First-principles data

Within RPBE ΔSCF on r2SCAN+rVV10 geometries, a Si atom (in SiH; bonded to H, and to 3 Ir of the surface) of the adsorbed product of the step SiH3* → SiH2* + H* (earlier: SiH4 dissociates at its bond to H) on clean Ir(111) surface (coverage = 0.98/nm2) (remark: its lab check passed, but had no case like this; one H had left the Si atom beforehand, which the equation doesn't show; the product may have lower forms) is found to have an E_B(Si 2p3/2) (E_F = 0, calibrated to one experimental line) of 99.64 eV.

A surface Si atom (bonded to 3 Si, and to O of the adsorbate; level with the adsorbate-free surface's top heavy atom) beside reacted acetone (turned into C3H7O (with H from the slab, on Si)) on Si(111), with one H on each top Si atom (coverage 0.87 per nm²) was studied in HSE06 ΔSCF on r2SCAN+rVV10 geometries (remark: other products may be lower), where its Si 2p3/2 BE (vs. E_vac of the adsorbate-free surface, one-point calibration to experiment) equals 104.78 eV and its ΔBE(Si 2p3/2) vs. the substrate peak equals 0.71 eV.